Calculated properties

1. H-terminated Ge(100)-(2×1), one H per dimer atom, after substituting Br for 4.7 H per nm², reaction H(surface) + HBr(g) → Br(surface) + H2(g), 1.28 nm² cell: RPBE//r2SCAN+rVV10 (remark: r2SCAN+rVV10 missed its lab check on metals) average reaction energy from zero to this coverage -0.61 eV, avg. reaction energy, initial coverage 3.1 nm⁻², final coverage as stated -0.49 eV